Simulation summary

crystal & system & functional & remark & ZPE-uncorrected reaction energy (electronic energies only) [eV] & Gibbs reaction energy at 200 °C, all gases at 1 bar each [eV] & Gibbs reaction energy at 300 °C, all gases at 1 bar each [eV] & Gibbs reaction energy at 400 °C, all gases at 1 bar each [eV] \\
\hline
reaction 1/4 [CuCl]4(g) + SiH(CH3)3(g) → Cu(s) + SiCl(CH3)3(g) + 1/2 H2(g) & - & RPBE//rev-vdW-DF2 & this method missed its lab check, putting depositions too far uphill & -0.82 & -0.86 & -0.87 & -0.88 \\
the reaction Rh(acac)(CO)2(g) + 19/6 O3(g) → Rh(s) + 3 CO2(g) + 4 CO(g) + 7/2 H2O(g) & acac: acetylacetonate & r2SCAN+rVV10//rev-vdW-DF2 & this method missed its lab check, putting depositions too far uphill & -21.03 & -25.56 & -26.47 & -27.37 \\
the reaction Ir(hfac)(CO)2(g) + 1/4 CH3OH(g) → Ir(s) + Hhfac(g) + 9/4 CO(g) & Hhfac: hexafluoroacetylacetone (enol), hfac: hexafluoroacetylacetonate & optB88-vdW//rev-vdW-DF2 & this method missed its lab check, putting depositions too far uphill & 1.57 & -0.05 & -0.35 & -0.65 \\
reaction HfCpCl3(g) + SiH4(g) → HfSi(s) + CpH(g) + 3 HCl(g) & - & rev-vdW-DF2 & this method missed its lab check, putting depositions too far uphill & 3.74 & 2.54 & 2.30 & 2.05 \\
the reaction Ti(C6H6)2(g) + SiH3N(CH3)2(g) → TiSi(s) + 2 C6H6(g) + CH3NCH2(g) + 2 H2(g) & - & rev-vdW-DF2 & this method missed its lab check, putting depositions too far uphill & -0.15 & -2.14 & -2.51 & -2.88 \\
reaction Ru(dmpd)2(g) + 7/3 H2O(g) → Ru(s) + 11/6 Hdmpd(g) + 7/6 CO2(g) + 7/3 H2(g) & Hdmpd: 2,4-dimethyl-1,3-pentadiene, dmpd: 2,4-dimethylpentadienyl & r2SCAN+rVV10//rev-vdW-DF2 & this method missed its lab check, putting depositions too far uphill & 0.31 & -1.68 & -2.01 & -2.34 \\
the reaction WCl5(g) + 5 Zn(C2H5)2(g) → W(s) + 5 Zn(C2H5)Cl(g) + 5 C2H4(g) + 5/2 H2(g) & - & optB88-vdW//rev-vdW-DF2 & this method missed its lab check, putting depositions too far uphill & 0.08 & -4.82 & -5.69 & -6.56 \\
the reaction 5 MoI4(g) + 3 SiHCl3(g) + 3 H2(g) → Mo5Si3(s) + 10 I2(g) + 9 HCl(g) & - & r2SCAN+rVV10//rev-vdW-DF2 & this method missed its lab check, putting depositions too far uphill & 11.50 & 7.05 & 6.17 & 5.31 \\